Simulation summary

Compound & System & Theory & Remark & Result \\
\hline
formation of HCOO* and H* from HCOOH* on the Mo(110) slab with Cp preadsorbed at a surface density of 2.3 nm⁻² & supercell area of 1.75 nm² & optB88-vdW//rev-vdW-DF2 & the same calculation in rev-vdW-DF2 missed its lab check on clean surfaces' barriers; any barrier to entering the layer is left out & apparent activation energy relative to the gas-phase reactant -1.12 eV \\
amorphous Si3N4 with 4.3 NH2 and 4.3 NH per nm² & reaction [C2H2N3]* + Hf(NMe2)4 → NMe2* + [C2H2N3]Hf(NMe2)3 (Hf(NMe2)4 = tetrakis(dimethylamido)hafnium) at a full inhibitor layer of 1,2,4-triazole (bound by triazole + NH2* → C2H2N3* + NH3; 3.4 per nm²), less one molecule per cell,, 1.16 nm² cell & optB88-vdW//r2SCAN+rVV10 & not checked against measurements; its edge-sharing tetrahedra may be unusually reactive; one patch of a glass that a learned potential made; the slab has a lower form & ETS relative to the separated reactants 0.49 eV; Ea from the adsorbed state 1.94 eV; reaction energy to the adsorbed products, relative to the separated reactants -1.75 eV; ΔEr for non-interacting reactants going to non-interacting products -0.75 eV \\